First-principles data

We ran HISS on Pt4Ru4Mo4WTa3 [Immm, No. 71] and found that its DOS within ~0.4 eV of E_F is 0.466 states/eV per atom and its energy of mixing ΔE_mix (reference states: WMoRuPt and TaMoRuPt, both in space group Pmmm) is -6.946 meV atom⁻¹.

When the Bi_In defect (next to 2 In and 10 Sr) in In3Sr7O2 [P2/m, No. 10] (site fraction 1/6) is calculated with vdW-DF, the DOS within ~0.4 eV of E_F is 0.423 states/eV per atom.

We ran HSE on a neutral La-on-Ag antisite in La5AgSn2 [I4/mmm] (32-atom cell) and found that its DOS within ~0.4 eV of E_F is 0.846 states/eV per atom.

When α-Ta2C [P-3m1] is calculated with r2SCAN-L, the DOS within ~0.4 eV of E_F is 0.252 states/eV per atom.

We ran vdW-DF-cx on a neutral S-on-Se antisite in Bi4SeS2 [R-3m] (28-atom cell) and found that its DOS within ~0.4 eV of E_F is 0.204 states/eV per atom.

When Ag2Cu3Al8 [Cmmm] is calculated with HSE, the DOS within ~0.4 eV of E_F is 0.224 states/eV per atom.

When the Hf_W defect in Al3Co3WTi [P-4m2, No. 115] (site fraction 1/4) is calculated with r²SCAN, the DOS within ~0.4 eV of E_F is 0.615 states/eV per atom, the electron spin polarization in an energy window around E_F is -14.77 %, the net spin magnetisation per cell is 22.38 μB and the maximum site-projected spin moment is 1.738 μB.

When the neutral V_K defect (site 2 of 2) in Ta2ZrK3O9 [P-3m1, No. 164] (45-atom supercell) is calculated with HSE, the DOS within ~0.4 eV of E_F is 0.376 states/eV per atom.